DFT results

ordered GeSe0.5S1.5 (Pc, No. 7) by HSE06 hybrid DFT => theoretical Eg 3.21 eV